First-principles data

Compound	Space group	Case	Theory	Remark	Result
RuH2* + H* → RuH* + H2* on Ru/Si-terminated CsCl-type RuSi(110)	-	-	harmonic transition-state theory on rev-vdW-DF2	this method missed its lab check on barriers; the path may rise further; only an estimate, as no saddle converged	log10 of the forward rate constant in s⁻¹ (200 °C, per site at unit coverages) 6.4; log10 of the forward rate constant in s⁻¹ (300 °C, per site at unit coverages) 7.5; log10 of the forward rate constant in s⁻¹ (400 °C, per site at unit coverages) 8.2; log10 of the backward rate constant in s⁻¹ (300 °C, per site at unit coverages) 12.1
bare Al(111) slab	-	S atom (bonded to H and C, and to Al of the surface) of intact adsorbed EtSH, adsorbed at an areal density of 0.91/nm²	RPBE ΔSCF on r2SCAN+rVV10 geometries	not checked against measurements	core-level S 2p3/2 binding-energy shift (relative to S bonded to H and C in gaseous EtSH, after adding the adsorbate-free surface's work function) -1.35 eV
SiOCH model surface of methylated a-SiO2 (2.8 Si-CH3/nm², 1.4 OH/nm²)	-	tris(dimethylamino)(methyl)silane adsorbed, surface cell area 1.45 nm²	r2SCAN+rVV10	one patch of a glass that a learned potential made; the slab may have a lower form	change in the cell's dipole moment on adsorption (positive if its positive end points outward) 0.34 e Å; zero-point correction to the adsorption energy 0.05 eV; harmonic entropy of adsorption (250 °C, 1 bar) -200 J/(mol K)
isolated neutral Tc–Bi atom pair	-	spin-polarized (unrestricted), lowest state found	scalar-relativistic MP2	unlike r2SCAN's	net number of unpaired spins (2.2 Å apart) 0.00; net number of unpaired spins (2.4 Å apart) 0.00
Nb4KO5F	P4/mmm	geometry optimized at the r²SCAN level	PBEsol	-	mean Fermi velocity 4.60 ×10⁵ m/s
zinc blende GaP	-	vacancy–vacancy defect pair (V_Ga–V_P), charge -1, spin 1/2, about Cs symmetry, nucleus: Ga with 4 P at 2.36 to 2.39 Å, 6.78 Å from the atom with the most spin	DD-PBE0 on HSE06 geometries	this charge is never the stable one; the isotropic part lacks core polarization	isotropic ⁶⁹Ga hyperfine coupling a 18.9 MHz; axial ⁶⁹Ga hyperfine coupling b (A∥ = a + 2b) 1.77 MHz
gas-phase dissociative electron attachment e⁻ + SH(NEtMe) → S(NEtMe)⁻ + H	-	-	B2GP-PLYP-D3(BJ)//ωB97X-D3(BJ)	not checked against measurements	thermochemical threshold energy at 0 K 1.65 eV
cleavage of the Si–C bond in Si(OH)3-CH2SiH3 (model cluster for SiC or SiCO) by aqueous OH⁻	-	extra explicit waters: 3, etchant: 1 M, mechanism: associative	PBE0-D3(BJ)/SMD//B3LYP-D4	this method missed its lab check; the change with temperature is unreliable	log10 of the Eyring rate per bond in s⁻¹ (80 °C, 1 mol/L of etchant) -2.6
interstitial H atom in the vicinity of the a-Al2O3/a-In3GaZn2O8 interface	-	on the a-In3GaZn2O8 side, 6.8 Å from interface 2, bonds: 1 O at charge +1, 1 In and 1 Zn at charge -1	HISS	one site in one model; one charge is only metastable; the same calculation in HSE06 missed its lab check	transition level above valence band of amorphous In3GaZn2O8 (+1/-1) 4.11 eV
monoclinic HfO2	P21/c	N on O's site next to interstitial Li, in its lowest form at each charge	HSE06	the pair may not be bound; the supercell may bias an open shell's anisotropy; not checked against measurements	lowest principal value of the elastic dipole (positive if it expands the crystal) (charge +3, Fermi level at the valence band top) 3.9 eV; middle principal value of the elastic dipole (positive if it expands the crystal) (charge +3, Fermi level at the valence band top) 10.3 eV; highest principal value of the elastic dipole (positive if it expands the crystal) (charge +3, Fermi level at the valence band top) 12.9 eV
gas-phase ion-pair formation e⁻ + GeF4(PMe3) → GeF3(PMe3)⁺ (as loosely held pieces) + F⁻ + e⁻	-	-	ωB97M-V//ωB97X-D3(BJ)	not checked against measurements	thermochemical threshold energy at 0 K 6.92 eV
gas-phase reaction [InH2(SH)]2 → 2 InH2(SH)	-	-	a collision-limit estimate on r2SCAN-D4//PBE0-D3(BJ)	not checked against measurements	log10 of an upper bound on the high-pressure rate constant in s⁻¹ (200 °C) 3.2; log10 of an upper bound on the high-pressure rate constant in s⁻¹ (300 °C) 5.9; log10 of an upper bound on the high-pressure rate constant in s⁻¹ (400 °C) 7.8